Calculated properties

We ran HSE06 on Al3Pt3NbTi (space group Pmm2, No. 25) and found that its electronic DOS in a window of about ±0.2 eV centered on the Fermi energy is 0.357 states/eV per atom.